Simulation summary

WC gives GaAlAs2 in Cm (remark: doubtful: it includes the strain energy of another functional's geometry) a relative energy E_rel (reference: Cm ordering) of -0.681 meV atom⁻¹.